Calculated properties

Calculations on a neutral Ag-on-Au antisite (site 2 of 2) in Au6AgSn in P-6m2 (24-atom cell) with rev-vdW-DF2 (remark: doubtful) yield a DOS within ~0.4 eV of EF of 0.285 states/eV per atom. With r²SCAN, we obtain for CaMgLa4S6 in P2/m a DOS within ~0.4 eV of EF of 0.354 states/eV per atom. Calculations on a neutral Ni-on-Sn antisite defect (site 3 of 3) in Sr2PdNi3Sn4 in #115 (30-atom supercell) with PBEsol yield a DOS within ~0.4 eV of EF of 0.646 states/eV per atom. With r²SCAN, we obtain for a neutral missing Cu atom in Sc4Rh3Cu in #123 (32-atom supercell) a DOS within ~0.4 eV of EF of 0.495 states/eV per atom.